NbS (P-6m2) by r2SCAN -> ΔHf -1.07 eV/atom
Ag3SbTe3 (R3c, rhombohedral) by r2SCAN+rVV10 -> ΔHf -0.05 eV/atom
C4NbZr3 (Cmmm, orthorhombic) by r2SCAN -> ΔHf -0.93 eV/atom
ZrNbAg (P4/nmm) by r2SCAN -> ΔHf -0.07 eV/atom